Simulation summary

According to LAK on r2SCAN geometries, an O atom (bonded to 3 In and 1 Ga at 1.92 to 2.24 Å) in amorphous indium gallium zinc oxide with an atomic ratio of In:Ga:Zn = 4:2:3 (quenched sample no. 3, free of defects) (remark: such values missed their lab check; a learned potential made the glass) has a ¹⁷O quadrupole coupling C_Q (eQV_zz/h) of 1.64 MHz. According to HSE06 on r2SCAN geometries, an O atom (bonded to 1 In, 2 Ga and 1 Zn; 2.67 Å from the defect) at an O vacancy (charge +2; the missing O was bonded to 2 In, 1 Ga and 1 Zn; nearest metals In at 2.3 Å, Zn at 2.5 Å, In at 3.0 Å, Ga at 3.3 Å and Ga at 3.4 Å) in amorphous InGaZnO4 cooled from the melt at 270 K/ps (remark: such values missed their lab check; a learned potential made the glass; includes a lasting rearrangement of the glass) has a ¹⁷O quadrupole coupling C_Q (eQV_zz/h) of 1.53 MHz. According to HSE06 on r2SCAN geometries, an O atom (bonded to 2 In and 1 Ga at 1.90 to 2.17 Å) in amorphous indium gallium zinc oxide with an atomic ratio of In:Ga:Zn = 10:1:1 (quenched sample no. 2, free of defects) (remark: such values missed their lab check; a learned potential made the glass) has a ¹⁷O quadrupole coupling C_Q (eQV_zz/h) of 4.63 MHz. At the LAK on r2SCAN geometries level, an O atom (bonded to 3 Ga and 1 Zn; 3.21 Å from the defect) at interstitial H (charge +1; as a hydroxyl; nearest metals Zn at 2.4 Å, Zn at 2.5 Å, In at 2.6 Å, Ga at 2.6 Å and In at 2.7 Å) in amorphous indium gallium zinc oxide with an atomic ratio of In:Ga:Zn = 1:3:2 (remark: such values missed their lab check; a learned potential made the glass) shows a ¹⁷O quadrupole coupling C_Q (eQV_zz/h) of 1.95 MHz. According to r2SCAN, an O atom (bonded to 2 Ga and 1 Zn; 2.17 Å from the defect) at an O vacancy (charge +2; the missing O was bonded to 2 Ga and 1 Zn; nearest metals Zn at 1.9 Å, Ga at 2.2 Å, Zn at 2.5 Å, Zn at 2.6 Å and Ga at 2.9 Å) in amorphous indium gallium zinc oxide with an atomic ratio of In:Ga:Zn = 1:1:2 (remark: such values missed their lab check; a learned potential made the glass; includes a lasting rearrangement of the glass) has a ¹⁷O quadrupole coupling C_Q (eQV_zz/h) of -4.88 MHz and a quadrupolar asymmetry parameter ηQ of 0.82. At the r2SCAN level, an O atom (bonded to 2 In and 1 Ga; 2.06 Å from the defect) at an O vacancy (charge +2; the missing O was bonded to 1 Ga and 3 Zn; nearest metals Ga at 1.8 Å, Zn at 2.0 Å, Zn at 2.2 Å, Zn at 2.7 Å and In at 3.6 Å) in amorphous indium gallium zinc oxide with an atomic ratio of In:Ga:Zn = 2:1:2 (remark: such values missed their lab check; a learned potential made the glass) shows a ¹⁷O quadrupole coupling C_Q (eQV_zz/h) of 4.75 MHz and a quadrupolar asymmetry parameter ηQ of 0.47. At the LAK on r2SCAN geometries level, an O atom (bonded to 1 In, 1 Ga and 1 Zn at 1.81 to 2.09 Å) in amorphous indium gallium zinc oxide with an atomic ratio of In:Ga:Zn = 3:1:2 (quenched sample no. 6, free of defects) (remark: such values missed their lab check; a learned potential made the glass) shows a ¹⁷O quadrupole coupling C_Q (eQV_zz/h) of 4.42 MHz. According to r2SCAN, an O atom (bonded to 2 In and 1 Ga at 1.92 to 2.17 Å) in amorphous indium gallium zinc oxide with an atomic ratio of In:Ga:Zn = 2:2:1 (quenched sample no. 6, free of defects) (remark: such values missed their lab check; a learned potential made the glass) has a ¹⁷O quadrupole coupling C_Q (eQV_zz/h) of 4.86 MHz and a quadrupolar asymmetry parameter ηQ of 0.58. At the LAK on r2SCAN geometries level, an O atom (bonded to 4 In; 3.89 Å from the defect) at interstitial H (charge +1; as a hydroxyl; nearest metals In at 2.5 Å, In at 2.5 Å, In at 2.7 Å, In at 2.8 Å and In at 2.9 Å) in amorphous In2O3 (remark: such values missed their lab check; a learned potential made the glass) shows a ¹⁷O quadrupole coupling C_Q (eQV_zz/h) of -1.51 MHz.